First-principles data

Calculations on the reaction GeH4(g) + Cl* → H* + GeH3Cl(g) (exchange with a surface group; the two bonds swap partners) at a surface Si atom on Cl-terminated Si(001)-(2×1) under −3.0% in-plane strain (2.22 nm² supercell) with r2SCAN+rVV10 yield a length of the newly formed H-Si bond in the product of 1.49 Å.